Calculated properties

r2SCAN meta-GGA predicts that LaAu3Ga4 (P4/mmm, No. 123) has an interband ε2 (3 eV) of 13 and an interband ε2 (5 eV) of 5.7.